ruthenium monosilicide (Pm-3m), vacancy-mediated migration of Co, substitutional on the Ru site, paired with V_Ru by RPBE on r2SCAN geometries (remark: the same calculation in r2SCAN missed its lab check; an upper bound) => E_a for diffusion at constant c_v 3.28 eV
titanium silicon carbide (P6_3/mmc), vacancy-mediated migration of vanadium, substitutional on the Si site, paired with V_Si by r²SCAN (remark: this method missed its lab check) => E_a for diffusion at constant c_v 1.11 eV